Calculated properties

Q: What does r2SCAN+rVV10 give for the reaction RuCp2 → C10H9Ru* + H* (by C-H scission, with the H going to the surface's N; RuCp2 = bis(cyclopentadienyl)ruthenium) at a full inhibitor layer of acetic acid (bound by AcOH → C2H3O2* + ½ H2; 5.6 per nm²) on clean TiN(100) surface (1.78 nm² cell)?
A: The Bader charge on the reacting Ti atom in the transition state is 1.98 e, the Bader charge on the reacting N atom in the transition state is -1.67 e, the Bader charge on the reacting C atom in the transition state is -0.17 e and the Bader charge on the reacting H atom in the transition state is 0.41 e.